Simulation summary

According to an optimally tuned hybrid (PBE-based, with a spin-orbit correction), tetragonal ZrO(SO4) (I-4m2) has a calculated Eg^dir − Eg (optimally tuned hybrid) of 0.00 eV.
At the an optimally tuned hybrid (PBE-based, with a spin-orbit correction) level, CuC4N3 (Ima2) shows a calculated Eg^dir − Eg (optimally tuned hybrid) of 0.05 eV.
According to an optimally tuned hybrid (PBE-based, with a spin-orbit correction), monoclinic TlI3 (C2/m) has a calculated Eg^dir − Eg (optimally tuned hybrid) of 0.04 eV.
According to an optimally tuned hybrid (PBE-based, with a spin-orbit correction), tetragonal Cd3Se2Br2 (P-4m2) has a calculated Eg^dir − Eg (optimally tuned hybrid) of 0.00 eV.
According to an optimally tuned hybrid (PBE-based, with a spin-orbit correction), orthorhombic CsCuZrS3 (Cmcm) has a calculated Eg^dir − Eg (optimally tuned hybrid) of 0.00 eV.
According to an optimally tuned hybrid (PBE-based, with a spin-orbit correction), hexagonal HgAs2O6 (P63/mcm) has a calculated Eg^dir − Eg (optimally tuned hybrid) of 0.00 eV.
According to an optimally tuned hybrid (PBE-based, with a spin-orbit correction), rhombohedral KAcS2 (R-3m) has a calculated Eg^dir − Eg (optimally tuned hybrid) of 0.11 eV.
At the an optimally tuned hybrid (PBE-based, with a spin-orbit correction) level, orthorhombic ThTeO5 (Immm) shows a calculated Eg^dir − Eg (optimally tuned hybrid) of 0.25 eV.
At the an optimally tuned hybrid (PBE-based, with a spin-orbit correction) level, 4H-PbI2 (P63mc) shows a calculated Eg^dir − Eg (optimally tuned hybrid) of 0.00 eV.
According to an optimally tuned hybrid (PBE-based, with a spin-orbit correction), LiBiO2 (Ibam) has a calculated Eg^dir − Eg (optimally tuned hybrid) of 0.00 eV.
According to an optimally tuned hybrid (PBE-based, with a spin-orbit correction), orthorhombic CsInSBr2 (Pnma) has a calculated Eg^dir − Eg (optimally tuned hybrid) of 0.00 eV.
At the an optimally tuned hybrid (PBE-based) level, orthorhombic C2ON2 (Cmcm) shows a calculated Eg^dir − Eg (optimally tuned hybrid) of 0.14 eV, a tuned SR EXX fraction of 32.5 % and a quadratic spread of the Wannier function used to tune the functional of 1.61 Å².